{"compound": "Ni3In2Bi2", "space_group": "C2/m", "system": "(001) face, 15.6 Å film", "method": "DFT-PBE", "average nearest-neighbor distance [Å]": 2.640, "slab thickness between the outermost nuclei [Å]": 14.06, "minimum interatomic distance [Å]": 2.492}
{"compound": "reidite (ZrSiO4)", "space_group": "I41/a", "system": "(001) surface, 5.2 Å film", "method": "DFT-PBEsol", "average nearest-neighbor distance [Å]": 1.738, "slab thickness between the outermost nuclei [Å]": 4.278, "minimum interatomic distance [Å]": 1.669}